Simulation summary

With LDA, we obtain for the neutral tin self-interstitial (Sn_{i}) in TiTaSn4 [I4/mcm, tetragonal] (cell size N_atoms = 24) a density of states within about 0.4 eV of the Fermi level of 0.559 states/eV per atom.

Calculations on Sn2Ge5C [Pm, monoclinic] with LDA yield a density of states within about 0.4 eV of the Fermi level of 0.163 states/eV per atom.